Calculated properties

Q: What does r2SCAN give for lithium antimonate (R3c, rhombohedral) (metal: Li, role: cathode)?
A: The average potential for lithium uptake down to 1.5 V is 2.09 V, the Li storage capacity down to 1.5 V is 303 mAh/g and the volume expansion on discharge to 1.5 V vs. Li metal is 50 %.